Compound & System & Theory & Remark & XPS chemical shift of Al 2p3/2 from the substrate component [eV] \\
\hline
clean (0001)-oriented α-Al$_{2}$O$_{3}$ surface & surface Al atom (bonded to 3 O, and to Cl of the adsorbate; 0.3 Å above the adsorbate-free surface's top heavy atom) beside intact adsorbed SiMe3Cl, coverage 0.73 per nm² & PBEsol ΔSCF on r²SCAN+rVV10 geometries & its lab check passed, but had no case like this; at best metastable, as a reacted form is lower & 0.05 \\